First-principles data

- chalcopyrite magnesium germanium diarsenide, molybdenum-on-magnesium substitution (MoMg), 1 in 8: HSE substitution energy 3.10 eV
- K2Pb2AsSb (space group P3m1), neutral Sb-on-Pb antisite (next to 3 Sb), 24-atom cell, from the pure elements: GGA-PBEsol (remark: doubtful) defect formation energy 0.22 eV
- AlB2-type molybdenum diboride, sodium-on-molybdenum substitution (NaMo), 1 in 18: rMS-RPBEl density of states within about 0.4 eV of the Fermi level 0.458 states/eV per atom
- zinc-blende gallium mononitride (space group F-43m, No. 216), iridium-on-gallium substitution (IrGa), 1 in 16: GAM substitution energy 5.39 eV